Calculated properties

crystal & system & functional & remark & soft-mode wavenumber along a [cm^-1] & polar soft-mode frequency ω_SM along b [cm^-1] & soft TO mode frequency for E ∥ c [cm^-1] & Δε_soft/ε_ion along a & b-axis soft-mode contribution normalized to the b-axis ionic dielectric constant & relative weight of the soft mode in the phonon part of the permittivity (E ∥ c) \\
\hline
rs-MgO (16-f.u. supercell, 2 Mg replaced with Be) & one quasi-random cell, (111) film clamped to the lattice of NbN, space group P1, pseudocubic axes a ≤ b ≤ c & PBEsol & the same calculation in r2SCAN+rVV10 missed its lab check; r2SCAN+rVV10 missed a lab check of how strain shifts anatase's soft mode & 383 & 369 & 298 & 0.08 & 0.09 & 0.10 \\
perovskite cell of 8 SrTiO3 units with 7 of its titanium atoms replaced by zirconium & one quasi-random cell, stress-free, space group P-1, pseudocubic axes a ≤ b ≤ c & r2SCAN+rVV10 & this method missed its lab check; omits the quantum motion that keeps real SrTiO3 non-polar & 88 & 86 & 88 & 0.09 & 0.17 & 0.14 \\
8-formula-unit anatase TiO2 supercell with 4 Ge substituted for Ti & one quasi-random cell, stress-free, space group P2221, the ideal anatase cell's axes a ≤ b & r2SCAN+rVV10 & this method missed its lab check & 303 & 303 & 437 & 0.25 & 0.25 & 0.82 \\
perovskite cell of 8 CaTiO3 units with 6 of its titanium atoms replaced by zirconium & one quasi-random cell, stress-free, space group P21, pseudocubic axes a ≤ b ≤ c & PBEsol & the same calculation in r2SCAN+rVV10 missed its lab check; the cell is polar, so this may be a frozen ferroelectric's response & 123 & 118 & 70 & 0.17 & 0.21 & 0.16 \\